Compound	Space group	Case	Functional	E_vac − EF [eV]
BaBiO3	Pm-3m	(100) surface	r2SCAN	4.76